According to mBEEF, the (11-20) surface of Th2N2Se (space group #164) (t_film = 8.0 Å) has an E_vac − E_CBM of 2.31 eV.

At the r²SCAN+SOC level, sulfur on the selenium site in FrAu3Se2 (space group #164) (site fraction 1/12) (remark: doubtful: it includes the strain energy of another functional's geometry) shows an energy of substitution of -0.15 eV.

According to r2SCAN, the (100) surface of YFe2GeP (space group #107) (t_film = 7.7 Å) has a total magnetic moment per atom of 0.89 Bohr magnetons per atom.

According to HSE06, a neutral indium-site vacancy (next to 6 Ag and 6 In) in Au3Ag7In2 (space group #156) (48-atom supercell, referenced to the pure elements) (remark: doubtful: it includes the strain energy of another functional's geometry) has a formation enthalpy of -0.24 eV.

At the r2SCAN level, boron on the iron site (site 1 of 2) in iron(II,III) oxide (space group #38) (site fraction 1/18) shows a spin polarisation in the vicinity of the Fermi level of -3.35 %, a total magnetization of the cell of 5.003 Bohr magnetons and a largest atomic spin magnetic moment of 3.900 Bohr magnetons.

According to PBEsol, a neutral aluminum-site vacancy (site 2 of 3) in ordered Sc0.5Al0.5N (space group #99) (supercell size: 48 atoms) has a largest atomic spin magnetic moment of 0.217 Bohr magnetons.

According to PBEsol, the (10-10) surface of InSbSe2 (space group #166) (t_film = 12.0 Å) has a calculated smallest valence-to-conduction band gap at the same k-point of 0.287 eV.

According to r2SCAN, a neutral Cu-on-Ni antisite (next to 1 Cu and 11 Ni) in Ni8Cu (space group I4/mmm) (27-atom cell, Ni-rich) has a formation enthalpy of -0.11 eV.

At the PBEsol level, MgLaPd4In2 (space group #166) shows a lowest ω_opt(Γ) (< 0 if imaginary) of 51.75 cm-1.

At the SevenNet-0 (machine-learned potential) level, the (11-20) surface of InGaNAs (space group #156) (t_film = 7.5 Å) shows a specific surface energy of 0.34 J/m^2.

According to r2SCAN, the (110) surface of HfMnIr2 (space group Fm-3m) (6.7 Å film) has an average nearest-neighbour interatomic distance of 2.667 Å, a distance between the top and bottom atomic planes of the slab of 4.821 Å and a shortest interatomic distance of 2.612 Å.

According to LDA, vanadium on the germanium site in germanium disulfide (space group #122) (site fraction 1/16) (remark: doubtful: it includes the strain energy of another functional's geometry) has an energy of substitution of -0.80 eV.